Computed values

- Ag2HgCl4 (space group I-42m): HSE06 calculated smallest valence-to-conduction band separation at the same k-point 2.54 eV, calculated fundamental gap including spin–orbit effects 2.49 eV, calculated smallest same-k valence-to-conduction gap with SOC 2.49 eV